TaNb2N3 (#8) by DFT-PBEsol → density of states within about 0.4 eV of the Fermi level 0.106 states/eV per atom